Computed values

Q: What does SOGGA give for Ni$_{V}$ (7-fold site) in tetragonal V$_5$S$_4$ in I4/m (1 in 15)?
A: The density of states within about 0.4 eV of the Fermi level is 0.578 states/eV per atom.

Task: estimate the HSE06 result for monoclinic CaSc$_2$Cu$_9$ in C2/m (remark: doubtful: the k-mesh, or the interpolation on it, may be too coarse).
Answer: density of states within about 0.4 eV of the Fermi level 0.469 states/eV per atom

Q: What does BEEF-vdW give for orthorhombic Mn$_5$PtNi$_6$ in Pmmm?
A: The density of states within about 0.4 eV of the Fermi level is 0.873 states/eV per atom, the spin polarisation near the Fermi level is 18.41 % and the largest spin moment on one atom is 3.504 μB.

Task: estimate the r2SCAN result for CsCl-type PdAl.
Answer: density of states within about 0.4 eV of the Fermi level 0.301 states/eV per atom

Q: What does r2SCAN give for orthorhombic AgTaS$_3$ in Cmcm?
A: The density of states within about 0.4 eV of the Fermi level is 0.041 states/eV per atom.

Task: estimate the HSE06 result for neutral Ag$_{Au}$ (site 7 of 7) in orthorhombic Au$_{13}$Ag$_3$ in Amm2 (32-atom cell).
Answer: density of states within about 0.4 eV of the Fermi level 0.233 states/eV per atom

Task: estimate the MS0 result for La2Pd3AuAs4 in P-4m2.
Answer: density of states within about 0.4 eV of the Fermi level 0.348 states/eV per atom

Task: estimate the r2SCAN result for Hf3Nb4C2N5 in Cm.
Answer: density of states within about 0.4 eV of the Fermi level 0.318 states/eV per atom

Task: estimate the LDA result for Zr$_3$AlC$_2$ MAX phase.
Answer: density of states within about 0.4 eV of the Fermi level 0.337 states/eV per atom

Q: What does HSE06 give for neutral Va$_{Al}$ in cubic La$_6$Al$_2$O in Fm$\bar{3}$m (36-atom cell)?
A: The density of states within about 0.4 eV of the Fermi level is 0.802 states/eV per atom.

Q: What does r2SCAN+SOC give for a neutral N interstitial in Ba8Sb5Te in I-4 (28-atom cell)?
A: The density of states within about 0.4 eV of the Fermi level is 0.599 states/eV per atom.

Task: estimate the v2-sregTM result for Po2S3O in Pn-3m.
Answer: density of states within about 0.4 eV of the Fermi level 0.291 states/eV per atom